Calculated properties

CoNi2Zn(100) slab in I4/mmm, d_slab = 3.5 Å
functional: SOGGA
net magnetic moment: 0.66 μB per atom

NiMoO4 in Cmcm
functional: PBEsol
net magnetic moment: 0.33 μB per atom

Co3Si(311) slab in Pm-3m, d_slab = 10.4 Å
functional: PBEsol
net magnetic moment: 0.40 μB per atom

VIr2(101) slab in I4_1/amd, d_slab = 7.4 Å
functional: LDA
net magnetic moment: 0.00 μB per atom

Mn2Fe4MgZnN2 in I4/mmm
functional: optB86b-vdW+SOC
net magnetic moment: 1.29 μB per atom

BaPbVO4 in Cmcm
functional: HSE06
net magnetic moment: 0.14 μB per atom

TiInNi2O6 in R3
functional: WC
net magnetic moment: 0.30 μB per atom

orthorhombic GdVO3
functional: r²SCAN+SOC
remark: not the ground state
net magnetic moment: 1.79 μB per atom

Cs2NaTiBr6, (110) film, about 8 Å thick
functional: r2SCAN
net magnetic moment: 0.10 μB per atom

FeTi2O5(001) slab in Cmcm, d_slab = 20.0 Å
functional: HSE06
net magnetic moment: 0.50 μB per atom

DyOF in R-3m
functional: HSE06
net magnetic moment: 1.67 μB per atom

MnPdTe2 in R3m, 2D sheet, 2 ML
functional: r2SCAN
net magnetic moment: 0.96 μB per atom

AgNiO2(001) slab in C2/c, d_slab = 5.0 Å
functional: LDA
net magnetic moment: 0.24 μB per atom

Co5Si(110) slab in P4/mmm, d_slab = 9.1 Å
functional: HSE06
remark: doubtful: the cells may be in different spin or electronic states, so their differences needn't come from the stated change
net magnetic moment: 1.39 μB per atom

KPrO2(11-20) slab in R-3m, d_slab = 3.6 Å
functional: HSE06
net magnetic moment: 0.50 μB per atom

Li2UN2 in P-3m1, (11-20) surface, 8.6 Å film
functional: LDA+SOC
net magnetic moment: 0.20 μB per atom

V3Sn5Ge in C2
functional: PBEsol
net magnetic moment: 0.12 μB per atom

Ir2Ni5Pt7Ag2 in I-42m
functional: r2SCAN
remark: doubtful
net magnetic moment: 0.53 μB per atom

CrRu2(10-10) slab in P6_3/mmc, d_slab = 10.7 Å
functional: r2SCAN
remark: doubtful
net magnetic moment: 0.21 μB per atom

TaWCo4(10-10) slab in P-3m1, d_slab = 4.0 Å
functional: r2SCAN
net magnetic moment: 0.89 μB per atom

Mn2ZrWO8(010) slab in Cmmm, d_slab = 7.0 Å
functional: PBEsol
remark: not the ground state
net magnetic moment: 0.67 μB per atom

V2Co2PtNi3 in I4mm
functional: PBEsol
net magnetic moment: 0.60 μB per atom

Co3Ga, (100)-cut slab, thickness of about 7 Å, with substitution of the outermost Ga by Al
functional: HSE06
net magnetic moment: 1.18 μB per atom

Mn2Rh3Ge(010) slab in Cmmm, d_slab = 12.8 Å
functional: PBEsol
net magnetic moment: 1.42 μB per atom

CuAlF6 in R-3
functional: PBEsol
net magnetic moment: 0.25 μB per atom

Mn2MoWPt2Ni2 in Fmmm
functional: vdW-DF2
remark: doubtful
net magnetic moment: 0.25 μB per atom

Rb2MoWBr12 in R-3m
functional: HSE06
net magnetic moment: 0.12 μB per atom

FrCrSe2 in R3m
functional: r²SCAN+SOC
net magnetic moment: 0.75 μB per atom

YMnSiN, (100) film, about 7 Å thick (on the ordered crystal's own axes), with Ni for the outermost Mn
functional: r2SCAN
net magnetic moment: 0.24 μB per atom

Ru2Co3, (001) film, about 13 Å thick ({110} on the underlying cubic axes)
functional: HSE06
net magnetic moment: 1.71 μB per atom

Fe3SnGe, (10-11)-cut slab, with a thickness of about 8 Å, orientation given in the ordered crystal's own axes
functional: HSE06
net magnetic moment: 1.60 μB per atom

DyAl3, (111)-cut slab, slab thickness of about 7 Å
functional: PBEsol
remark: doubtful
net magnetic moment: 1.26 μB per atom